{"compound": "pyrolusite (MnO2)", "expt.": "density = 5.03 g/cm³ (pyrolusite, 298 K), cohesive energy = 4.4716 eV per atom (tetragonal, 0 K)", "method": "r2SCAN", "D_calc [g/cm^3]": 5.25, "energy relative to competing phases [meV/atom]": -98, "E_coh per atom [eV/atom]": 4.98}
{"compound": "TaWSi4", "space_group": "P4/mmm", "method": "r2SCAN", "second-highest principal plasma energy divided by the highest": 1, "planar-surface αs [%]": 52, "visible light transmittance of a film 200 nm thick [%]": 0.00, "−ε′/ε″ (555 nm)": 0.00, "optical reflectance for 555 nm light [%]": 48, "reflectance difference between polarizations at 555 nm [points]": 12}
{"compound": "wurtzite-stannite Cu2MgSe4Si", "method": "DD-r2SCANH with spin-orbit coupling", "theoretical Eg [eV]": 2.28}
{"compound": "Gd2MoO6", "space_group": "C2/c", "method": "HSE06", "remark": "without scattering by spins", "lattice thermal conductivity along the a axis at 300 K from the Boltzmann transport equation with HSE06 [W m⁻¹ K⁻¹]": 2.07, "lattice thermal conductivity along the b axis at 300 K from the Boltzmann transport equation with HSE06 [W m⁻¹ K⁻¹]": 1.99, "HSE06 κph(300 K) along the crystallographic c axis from the Peierls–Boltzmann equation [W m⁻¹ K⁻¹]": 2.64, "isotopically pure mean κL at 300 K (HSE06, BTE) [W m⁻¹ K⁻¹]": 2.25, "HSE06 BTE lattice thermal conductivity κL in the best-conducting direction at 300 K [W m⁻¹ K⁻¹]": 2.67}
{"compound": "T2-MgAl2C2", "space_group": "P-3m1", "method": "r2SCAN", "r2SCAN-calculated ε_inf": 7.24}
{"compound": "As3Ca3Ga", "space_group": "Pnma", "method": "fully quasi-harmonic phonons in HSE06 (with r2SCAN's k-mesh correction)", "full-QHA orientation-averaged linear expansion coefficient αL at 300 K with the HSE06 hybrid functional [ppm/K]": 15.9}
{"compound": "GeMg2P4Sn", "space_group": "I-4", "method": "HSE06", "theoretical smallest direct gap [eV]": 2.27, "D_calc [g/cm^3]": 3.22, "energy relative to competing phases [meV/atom]": 6}
{"compound": "In2O7V2", "space_group": "I41md", "method": "HSE06, on the structure from r2SCAN+U", "clamped-ion dielectric permittivity ε(∞)": 5.91}
{"compound": "CsO3P", "space_group": "P21/c", "method": "HSE06", "theoretical Eg [eV]": 7.29}
{"compound": "sinhalite (AlBMgO4)", "expt.": "density = 3.48 g/cm³ (sinhalite, single crystal, natural gem, some iron)", "method": "r2SCAN", "D_calc [g/cm^3]": 3.36, "energy relative to competing phases [meV/atom]": 25, "E_coh per atom [eV/atom]": 6.27}
{"compound": "LiNb2O5", "space_group": "P-1", "method": "r2SCAN", "theoretical Eg [eV]": 0.06}
{"compound": "BaBS3", "space_group": "Pnnm", "method": "DD-RSH-CAM with spin-orbit coupling", "theoretical DD-RSH-CAM minimum direct gap minus fundamental gap [eV]": 0.12}
{"compound": "Si2Te", "space_group": "Cmcm", "method": "r2SCAN+D4, for the best-conducting or the mean polarisation", "photon energy at which the imaginary part of the interband dielectric function reaches 1 (highest-conductivity polarization or polarization average) [eV]": 1.03}
{"compound": "AcHg2In", "space_group": "Fm-3m", "method": "r2SCAN+rVV10", "bulk elastic modulus [GPa]": 60}
{"compound": "HgMg2S4Zn", "space_group": "I-42m", "system": "temperature: 300", "method": "HSE06", "HSE06 BTE lattice thermal conductivity κL in the best-conducting direction at 300 K [W m⁻¹ K⁻¹]": 5.55, "isotopically pure mean κL at 300 K (HSE06, BTE) [W m⁻¹ K⁻¹]": 5.03, "four-phonon scattering rate normalized to the total rate for heat-carrying phonons at 300 K (BTE at the HSE06 level) [%]": 21.0, "phonon MFP at 50% of cumulative κL at 300 K from the HSE06 Boltzmann transport equation [nm]": 90.7, "lattice thermal conductivity along the a axis at 300 K from the Boltzmann transport equation with HSE06 [W m⁻¹ K⁻¹]": 5.55, "lattice thermal conductivity along the b axis at 300 K from the Boltzmann transport equation with HSE06 [W m⁻¹ K⁻¹]": 5.55}
{"compound": "CdInSbTe", "space_group": "Pmn21", "system": "temperature: 300", "method": "Boltzmann equation in r2SCAN+rVV10", "mean κ_lat at T = 300 K obtained by solving the phonon Boltzmann equation with r2SCAN force constants [W m⁻¹ K⁻¹]": 4.78, "minimum over directions of the lattice thermal conductivity (LTC) at 300 K using r²SCAN with a dispersion correction [W m⁻¹ K⁻¹]": 4.19, "κL,max/κL,min (r2SCAN+vdW, 300 K)": 1.27, "average frequency-normalised phonon broadening at 300 K from r2SCAN including dispersion interactions [%]": 2.0, "wave-like tunneling fraction of the lattice thermal conductivity at 300 K from the Boltzmann transport equation with r2SCAN [%]": 1.68}